Simulation summary

a single Cu adatom at a close-packed step, with Zn in every second site of its edge, of Cu(100) | PBEsol (remark: the added element's arrangement is assumed) | energy at the step's foot relative to the terrace -0.410 eV